First-principles data

* amorphous InGaZnO4 (cooled at 3 K/ps), In atom (neighbours O at 2.06, 2.13, 2.14, 2.14 and 2.31 Å; nearest metal Zn at 2.96 Å; 2.16 Å from the defect) at an O vacancy (charge +1; the missing O was bonded to 3 In; nearest metals In at 2.1 Å, In at 2.2 Å, In at 2.3 Å, Zn at 2.9 Å and Ga at 3.4 Å): HSE06 on r2SCAN geometries (remark: not checked against measurements; a learned potential made the glass; this method's Ga and In couplings were 30 to 70% too small in two measured radicals; the isotropic part lacks core polarization; this form is never the stable one in HSE06) isotropic ¹¹⁵In hyperfine coupling 744 MHz, principal ¹¹⁵In hyperfine value (smallest in size) 709 MHz, principal ¹¹⁵In hyperfine value (middle in size) 711 MHz, principal ¹¹⁵In hyperfine value (largest in size) 812 MHz
* amorphous In-Ga-Zn-O (In:Ga:Zn = 1:3:2), In atom (neighbours O at 2.04, 2.05, 2.09 and 2.09 Å; nearest metal Ga at 2.83 Å; 4.62 Å from the defect) at an O vacancy holding one H (charge 0; as H on metal; the missing O was bonded to 2 Ga and 1 Zn; nearest metals Ga at 1.7 Å, Zn at 2.0 Å, Ga at 2.8 Å, Ga at 3.3 Å and Ga at 3.3 Å): LAK on r2SCAN geometries (remark: not checked against measurements; a learned potential made the glass; it may ionize in a larger cell; the isotropic part lacks core polarization; this form is never the stable one in HSE06) isotropic ¹¹⁵In hyperfine coupling 174 MHz, principal ¹¹⁵In hyperfine value (smallest in size) 159 MHz, principal ¹¹⁵In hyperfine value (middle in size) 165 MHz, principal ¹¹⁵In hyperfine value (largest in size) 200 MHz
* amorphous ternary oxide containing indium and zinc in a mole ratio of 2 to 1, In atom (neighbours O at 2.08, 2.10, 2.10, 2.14 and 2.33 Å; nearest metal Zn at 3.13 Å; 2.52 Å from the defect) at an O vacancy (charge +1; the missing O was bonded to 4 In; nearest metals In at 1.7 Å, In at 2.4 Å, In at 2.5 Å, In at 2.8 Å and Zn at 3.6 Å): r²SCAN (remark: not checked against measurements; a learned potential made the glass; it may ionize in a larger cell; this method's Ga and In couplings were 30 to 70% too small in two measured radicals; the isotropic part lacks core polarization; this form is never the stable one in HSE06) isotropic ¹¹⁵In hyperfine coupling 49.0 MHz, principal ¹¹⁵In hyperfine value (smallest in size) 46.8 MHz, principal ¹¹⁵In hyperfine value (middle in size) 47.0 MHz, principal ¹¹⁵In hyperfine value (largest in size) 53.2 MHz
* amorphous In-Ga-Zn-O (In:Ga:Zn = 5:1:3), In atom (neighbours O at 2.05, 2.13, 2.13, 2.14 and 2.33 Å; nearest metal Zn at 2.89 Å; 2.25 Å from the defect) at an O vacancy (charge +1; the missing O was bonded to 3 In and 1 Zn; nearest metals Zn at 1.9 Å, In at 2.1 Å, In at 2.2 Å, In at 2.8 Å and Zn at 3.0 Å): r²SCAN (remark: not checked against measurements; a learned potential made the glass; it may ionize in a larger cell; this method's Ga and In couplings were 30 to 70% too small in two measured radicals; the isotropic part lacks core polarization; this form is never the stable one in HSE06) isotropic ¹¹⁵In hyperfine coupling 149 MHz, principal ¹¹⁵In hyperfine value (smallest in size) 144 MHz, principal ¹¹⁵In hyperfine value (middle in size) 145 MHz, principal ¹¹⁵In hyperfine value (largest in size) 158 MHz
* amorphous In-Ga-Zn-O (In:Ga:Zn = 1:2:1), In atom (neighbours O at 2.16, 2.16, 2.16, 2.18, 2.25 and 2.38 Å; nearest metal Zn at 3.08 Å; 6.13 Å from the defect) at an O vacancy (charge +1; the missing O was bonded to 1 In, 1 Ga and 1 Zn; nearest metals Ga at 1.9 Å, Zn at 2.0 Å, In at 2.6 Å, In at 3.1 Å and Ga at 3.4 Å): r²SCAN (remark: not checked against measurements; a learned potential made the glass; this method's Ga and In couplings were 30 to 70% too small in two measured radicals; the isotropic part lacks core polarization; this form is never the stable one in HSE06) isotropic ¹¹⁵In hyperfine coupling 72.2 MHz, principal ¹¹⁵In hyperfine value (smallest in size) 70.0 MHz, principal ¹¹⁵In hyperfine value (middle in size) 70.1 MHz, principal ¹¹⁵In hyperfine value (largest in size) 76.6 MHz
* amorphous In-Ga-Zn-O (In:Ga:Zn = 2:1:1), In atom (neighbours O at 2.10, 2.11, 2.12, 2.18 and 2.19 Å; nearest metal In at 3.07 Å; 4.87 Å from the defect) at an O vacancy (charge +1; the missing O was bonded to 2 In and 2 Zn; nearest metals In at 2.1 Å, Zn at 2.2 Å, In at 2.3 Å, Zn at 2.5 Å and Zn at 3.5 Å): LAK on r2SCAN geometries (remark: not checked against measurements; a learned potential made the glass; it may ionize in a larger cell; the isotropic part lacks core polarization; this form is never the stable one in HSE06) isotropic ¹¹⁵In hyperfine coupling 60.6 MHz, principal ¹¹⁵In hyperfine value (smallest in size) 59.0 MHz, principal ¹¹⁵In hyperfine value (middle in size) 59.1 MHz, principal ¹¹⁵In hyperfine value (largest in size) 63.7 MHz
* amorphous In-Ga-Zn oxide (In:Ga:Zn = 4:2:3), In atom (neighbours O at 2.10, 2.11, 2.13, 2.24 and 2.25 Å; nearest metal Zn at 3.06 Å; 2.46 Å from the defect) at an O vacancy (charge +1; the missing O was bonded to 1 In, 1 Ga and 1 Zn; nearest metals Ga at 1.9 Å, Zn at 2.4 Å, In at 2.5 Å, Zn at 2.9 Å and In at 3.5 Å): LAK on r2SCAN geometries (remark: not checked against measurements; a learned potential made the glass; it may ionize in a larger cell; the isotropic part lacks core polarization; this form is never the stable one in HSE06) isotropic ¹¹⁵In hyperfine coupling 92.0 MHz, principal ¹¹⁵In hyperfine value (smallest in size) 88.0 MHz, principal ¹¹⁵In hyperfine value (middle in size) 89.0 MHz, principal ¹¹⁵In hyperfine value (largest in size) 100 MHz
* amorphous ternary oxide containing indium and zinc in a mole ratio of 1 to 1, In atom (neighbours O at 2.08, 2.12, 2.23 and 2.41 Å; nearest metal Zn at 2.94 Å; 1.69 Å from the defect) with the most spin in its sphere at an O vacancy (charge +1; the missing O was bonded to 1 In and 3 Zn; nearest metals In at 1.7 Å, Zn at 2.2 Å, Zn at 2.4 Å, Zn at 2.9 Å and Zn at 3.3 Å): r²SCAN (remark: not checked against measurements; a learned potential made the glass; it may ionize in a larger cell; this method's Ga and In couplings were 30 to 70% too small in two measured radicals; the isotropic part lacks core polarization; this form is never the stable one in HSE06) isotropic ¹¹⁵In hyperfine coupling 3535 MHz, principal ¹¹⁵In hyperfine value (smallest in size) 3460 MHz, principal ¹¹⁵In hyperfine value (middle in size) 3465 MHz, principal ¹¹⁵In hyperfine value (largest in size) 3681 MHz
* amorphous In-Ga-Zn-O (In:Ga:Zn = 2:1:3), In atom (neighbours O at 2.11, 2.12, 2.13, 2.13, 2.33 and 2.35 Å; nearest metal Ga at 3.06 Å; 3.94 Å from the defect) at interstitial H (charge 0; as H on metal; nearest metals Zn at 1.6 Å, Zn at 1.7 Å, Zn at 1.9 Å, Zn at 3.2 Å and Zn at 3.2 Å): r²SCAN (remark: a learned potential made the glass; the structure isn't a minimum in HSE06; this method's Ga and In couplings were 30 to 70% too small in two measured radicals; the isotropic part lacks core polarization; this form is never the stable one in HSE06) isotropic ¹¹⁵In hyperfine coupling -78.0 MHz, principal ¹¹⁵In hyperfine value (smallest in size) -70.0 MHz, principal ¹¹⁵In hyperfine value (middle in size) -81.0 MHz, principal ¹¹⁵In hyperfine value (largest in size) -83.0 MHz
* amorphous In-Ga-Zn-O (In:Ga:Zn = 1:1:2), In atom (neighbours O at 2.06, 2.22, 2.26, 2.33, 2.52 and 2.55 Å; nearest metal Zn at 2.77 Å; 2.78 Å from the defect) with the most spin in its sphere at an O vacancy (charge +1; the missing O was bonded to 2 In and 2 Zn; nearest metals Zn at 1.7 Å, In at 2.3 Å, In at 2.8 Å, Zn at 3.1 Å and Ga at 3.1 Å): HSE06 on r2SCAN geometries (remark: not checked against measurements; a learned potential made the glass; it may ionize in a larger cell; this method's Ga and In couplings were 30 to 70% too small in two measured radicals; the isotropic part lacks core polarization; this form is never the stable one in HSE06) isotropic ¹¹⁵In hyperfine coupling 2936 MHz, principal ¹¹⁵In hyperfine value (smallest in size) 2883 MHz, principal ¹¹⁵In hyperfine value (middle in size) 2887 MHz, principal ¹¹⁵In hyperfine value (largest in size) 3039 MHz
* amorphous ternary oxide containing indium and gallium in a mole ratio of 3 to 1, In atom (neighbours O at 2.02, 2.05, 2.12 and 2.18 Å; nearest metal Ga at 3.11 Å; 2.12 Å from the defect) at an O vacancy (charge +1; the missing O was bonded to 3 In and 1 Ga; nearest metals In at 2.1 Å, In at 2.1 Å, Ga at 2.4 Å, In at 2.6 Å and In at 3.6 Å): HSE06 on r2SCAN geometries (remark: not checked against measurements; a learned potential made the glass; it may ionize in a larger cell; this method's Ga and In couplings were 30 to 70% too small in two measured radicals; the isotropic part lacks core polarization; this form is never the stable one in HSE06) isotropic ¹¹⁵In hyperfine coupling 838 MHz, principal ¹¹⁵In hyperfine value (smallest in size) 800 MHz, principal ¹¹⁵In hyperfine value (middle in size) 803 MHz, principal ¹¹⁵In hyperfine value (largest in size) 910 MHz
* amorphous ternary oxide containing indium and zinc in a mole ratio of 5 to 1, In atom (neighbours O at 2.05, 2.07, 2.16, 2.17 and 2.22 Å; nearest metal Zn at 2.91 Å; 4.12 Å from the defect) at interstitial H (charge 0; as H on metal; nearest metals Zn at 1.7 Å, In at 2.1 Å, In at 3.0 Å, In at 3.1 Å and In at 3.2 Å): r²SCAN (remark: a learned potential made the glass; the structure isn't a minimum in HSE06; this method's Ga and In couplings were 30 to 70% too small in two measured radicals; the isotropic part lacks core polarization; this form is never the stable one in HSE06) isotropic ¹¹⁵In hyperfine coupling -44.1 MHz, principal ¹¹⁵In hyperfine value (smallest in size) -42.0 MHz, principal ¹¹⁵In hyperfine value (middle in size) -44.7 MHz, principal ¹¹⁵In hyperfine value (largest in size) -45.6 MHz
* amorphous In-Ga-Zn-O (In:Ga:Zn = 5:1:6), In atom (neighbours O at 2.12, 2.17, 2.18, 2.18, 2.24 and 2.24 Å; nearest metal Zn at 2.88 Å; 3.36 Å from the defect) at interstitial H (charge 0; as H on metal; nearest metals Zn at 1.7 Å, In at 2.5 Å, Zn at 3.1 Å, In at 3.1 Å and In at 3.3 Å): LAK on r2SCAN geometries (remark: a learned potential made the glass; the structure isn't a minimum in HSE06; the isotropic part lacks core polarization; this form is never the stable one in HSE06) isotropic ¹¹⁵In hyperfine coupling -57.0 MHz, principal ¹¹⁵In hyperfine value (smallest in size) -54.7 MHz, principal ¹¹⁵In hyperfine value (middle in size) -56.1 MHz, principal ¹¹⁵In hyperfine value (largest in size) -60.0 MHz
* amorphous In-Ga-Zn-O (In:Ga:Zn = 2:3:1), In atom (neighbours O at 2.11, 2.11, 2.12, 2.19 and 2.25 Å; nearest metal In at 3.14 Å; 2.17 Å from the defect) at an O vacancy (charge +1; the missing O was bonded to 3 In; nearest metals In at 1.7 Å, In at 2.2 Å, In at 2.3 Å, Ga at 3.1 Å and Zn at 3.4 Å): HSE06 on r2SCAN geometries (remark: not checked against measurements; a learned potential made the glass; this method's Ga and In couplings were 30 to 70% too small in two measured radicals; the isotropic part lacks core polarization; this form is never the stable one in HSE06) isotropic ¹¹⁵In hyperfine coupling 385 MHz, principal ¹¹⁵In hyperfine value (smallest in size) 366 MHz, principal ¹¹⁵In hyperfine value (middle in size) 370 MHz, principal ¹¹⁵In hyperfine value (largest in size) 418 MHz
* amorphous In-Ga-Zn-O (In:Ga:Zn = 4:1:1), In atom (neighbours O at 2.07, 2.09, 2.10, 2.19, 2.27 and 2.52 Å; nearest metal Zn at 3.03 Å; 4.99 Å from the defect) at an O vacancy (charge +1; the missing O was bonded to 1 In, 1 Ga and 2 Zn; nearest metals Ga at 1.7 Å, Zn at 2.3 Å, In at 2.4 Å, Zn at 2.5 Å and Zn at 3.3 Å): LAK on r2SCAN geometries (remark: not checked against measurements; a learned potential made the glass; it may ionize in a larger cell; the isotropic part lacks core polarization; this form is never the stable one in HSE06) isotropic ¹¹⁵In hyperfine coupling 130 MHz, principal ¹¹⁵In hyperfine value (smallest in size) 126 MHz, principal ¹¹⁵In hyperfine value (middle in size) 126 MHz, principal ¹¹⁵In hyperfine value (largest in size) 137 MHz
* amorphous In-Ga-Zn-O (In:Ga:Zn = 3:1:2), In atom (neighbours O at 2.08, 2.08, 2.11 and 2.14 Å; H at 1.97 Å; nearest metal In at 3.00 Å; 1.97 Å from the defect) at interstitial H (charge 0; as H on metal; nearest metals Zn at 1.9 Å, In at 2.0 Å, Ga at 2.6 Å, In at 2.9 Å and Zn at 3.0 Å): r²SCAN (remark: a learned potential made the glass; the structure isn't a minimum in HSE06; this method's Ga and In couplings were 30 to 70% too small in two measured radicals; the isotropic part lacks core polarization; this form is never the stable one in HSE06) isotropic ¹¹⁵In hyperfine coupling -237 MHz, principal ¹¹⁵In hyperfine value (smallest in size) -197 MHz, principal ¹¹⁵In hyperfine value (middle in size) -249 MHz, principal ¹¹⁵In hyperfine value (largest in size) -265 MHz
* amorphous In-Ga-Zn-O (In:Ga:Zn = 3:2:1), In atom (neighbours O at 2.15, 2.18, 2.24, 2.24, 2.24 and 2.27 Å; nearest metal Ga at 3.16 Å; 5.03 Å from the defect) at an O vacancy holding one H (charge 0; as H on metal; the missing O was bonded to 1 In, 2 Ga and 1 Zn; nearest metals In at 1.8 Å, Ga at 2.0 Å, Zn at 2.2 Å, Ga at 2.5 Å and Ga at 3.5 Å): r²SCAN (remark: not checked against measurements; a learned potential made the glass; it may ionize in a larger cell; this method's Ga and In couplings were 30 to 70% too small in two measured radicals; the isotropic part lacks core polarization; this form is never the stable one in HSE06) isotropic ¹¹⁵In hyperfine coupling 84.8 MHz, principal ¹¹⁵In hyperfine value (smallest in size) 82.5 MHz, principal ¹¹⁵In hyperfine value (middle in size) 82.8 MHz, principal ¹¹⁵In hyperfine value (largest in size) 89.1 MHz
* amorphous In-Ga-Zn-O (In:Ga:Zn = 1:4:1), In atom (neighbours O at 2.07, 2.09, 2.12, 2.19 and 2.20 Å; nearest metal Ga at 3.00 Å; 4.5 Å from the defect) at an O vacancy (charge +1; the missing O was bonded to 3 Ga; nearest metals Ga at 1.7 Å, Ga at 2.1 Å, Ga at 2.4 Å, Ga at 3.4 Å and In at 3.6 Å): r²SCAN (remark: not checked against measurements; a learned potential made the glass; this method's Ga and In couplings were 30 to 70% too small in two measured radicals; the isotropic part lacks core polarization; this form is never the stable one in HSE06) isotropic ¹¹⁵In hyperfine coupling 48.9 MHz, principal ¹¹⁵In hyperfine value (smallest in size) 47.2 MHz, principal ¹¹⁵In hyperfine value (middle in size) 47.8 MHz, principal ¹¹⁵In hyperfine value (largest in size) 51.8 MHz
* amorphous In-Ga-Zn-O (In:Ga:Zn = 3:1:1), In atom (neighbours O at 2.10, 2.14, 2.16, 2.31, 2.37 and 2.38 Å; nearest metal In at 3.34 Å; 4.77 Å from the defect) at an O vacancy (charge +1; the missing O was bonded to 3 In and 1 Ga; nearest metals Ga at 1.7 Å, In at 2.2 Å, In at 2.5 Å, In at 2.9 Å and In at 3.4 Å): HSE06 on r2SCAN geometries (remark: not checked against measurements; a learned potential made the glass; this method's Ga and In couplings were 30 to 70% too small in two measured radicals; the isotropic part lacks core polarization; this form is never the stable one in HSE06) isotropic ¹¹⁵In hyperfine coupling 56.0 MHz, principal ¹¹⁵In hyperfine value (smallest in size) 54.2 MHz, principal ¹¹⁵In hyperfine value (middle in size) 54.4 MHz, principal ¹¹⁵In hyperfine value (largest in size) 59.5 MHz
* amorphous In-Zn oxide (In:Zn = 1:2), In atom (neighbours O at 2.04, 2.05, 2.15 and 2.15 Å; nearest metal In at 2.86 Å; 4.06 Å from the defect) at an O vacancy (charge +1; the missing O was bonded to 2 In and 2 Zn; nearest metals Zn at 2.1 Å, Zn at 2.2 Å, In at 2.3 Å, In at 2.6 Å and Zn at 3.3 Å): LAK on r2SCAN geometries (remark: not checked against measurements; a learned potential made the glass; it may ionize in a larger cell; the isotropic part lacks core polarization; this form is never the stable one in HSE06) isotropic ¹¹⁵In hyperfine coupling 1228 MHz, principal ¹¹⁵In hyperfine value (smallest in size) 1177 MHz, principal ¹¹⁵In hyperfine value (middle in size) 1186 MHz, principal ¹¹⁵In hyperfine value (largest in size) 1321 MHz
* glassy In2O3, In atom (neighbours O at 2.08, 2.09, 2.12, 2.28 and 2.38 Å; nearest metal In at 3.29 Å; 4.12 Å from the defect) at an O vacancy (charge +1; the missing O was bonded to 4 In; nearest metals In at 1.9 Å, In at 2.2 Å, In at 2.3 Å, In at 2.6 Å and In at 3.6 Å): LAK on r2SCAN geometries (remark: not checked against measurements; a learned potential made the glass; it may ionize in a larger cell; the isotropic part lacks core polarization; this form is never the stable one in HSE06) isotropic ¹¹⁵In hyperfine coupling 161 MHz, principal ¹¹⁵In hyperfine value (smallest in size) 160 MHz, principal ¹¹⁵In hyperfine value (middle in size) 161 MHz, principal ¹¹⁵In hyperfine value (largest in size) 162 MHz